Simulation summary

* cubic strontium boride SrB₆ (No. 221), (110) slab, 11.8 Å film: SCAN (remark: doubtful: it includes the strain energy of another functional's geometry) surface formation energy 3.1 J/m^2